Within r²SCAN+rVV10, a surface Rh atom (bonded to 9 Rh, and to W of the adsorbate; 0.1 Å below the adsorbate-free surface's top heavy atom) beside intact adsorbed WCl5 on bare Rh(111) (coverage 1.01 per nm²) (remark: includes a rearrangement of the slab; may be in another magnetic state; at best metastable, as a reacted form is lower) is found to have a shortest Rh–Rh bond length of 2.60 Å, a largest bonded Rh–Rh distance of 2.74 Å and a d(Rh–W_ads) of 2.44 Å.